Computed values

Calculations on monoclinic Ga4Ni2Ca3 (space group C2/m, monoclinic) with hybrid DFT (HSE06) (remark: doubtful: it includes the strain energy of another functional's geometry) yield a formation enthalpy of -0.43 eV atom⁻¹.
With hybrid DFT (HSE06), we obtain for orthorhombic TiHf3N (space group Amm2, orthorhombic) (remark: doubtful: it includes the strain energy of another functional's geometry) a formation enthalpy of -0.76 eV atom⁻¹.
Calculations on the (10-10) surface of Zr6CuAs2 (space group P-62m) (19.2 Å film) with DFT (r2SCAN) yield an E_surf of 1.69 J/m².
Calculations on the (11-20) face of trigonal Y2CaTe3 (space group P-3m1, trigonal) (4.4 Å film) with vdW-DF2 (remark: doubtful: it includes the strain energy of another functional's geometry) yield an E_surf of 0.56 J/m².
With DFT-PBEsol, we obtain for the (0001) face of rhombohedral Pd2Mo (space group R-3m, rhombohedral) (13.5 Å film) a work function φ of 4.34 eV.
Calculations on the (11-20) surface of HgGe2S2 (space group R-3m) (5.4 Å film) with DFT (r2SCAN) yield an electron affinity (EA) of 4.25 eV.
Calculations on the (001) face of orthorhombic SnAg6Au5 (space group Immm, orthorhombic) (12.3 Å film) with hybrid DFT (HSE06) yield a computed bandgap of 0.00 eV.
With DFT (r2SCAN), we obtain for the (010) surface of Ca5MnP4 (space group Cm) (6.1 Å film) (remark: not the ground state) a largest atomic spin magnetic moment of 4.044 Bohr magnetons.
Calculations on the (100) surface of La4CoBi2 (space group I4/mmm) (7.4 Å film) with DFT (r2SCAN) yield an average nearest-neighbor distance of 2.923 Å, a slab thickness d between the centres of the outermost atoms of 5.716 Å and a minimum interatomic distance of 2.402 Å.
With MACE-MPA-0 (machine-learned potential), we obtain for Zn replacing Hg (Zn_Hg) (9-fold site) in triclinic HgCs (space group P-1, triclinic) (1 in 16) a substitution energy of 0.76 eV.
Calculations on triclinic GaAuBrI3 (space group P1, triclinic) with DFT (LDA) yield a computed lowest direct band-gap energy E_dir of 1.782 eV.
Calculations on tetragonal ZnAu3Y4 (space group P4/mmm, tetragonal) with MACE-MPA-0 (machine-learned potential) yield a volume of 23.4 Å^3/atom.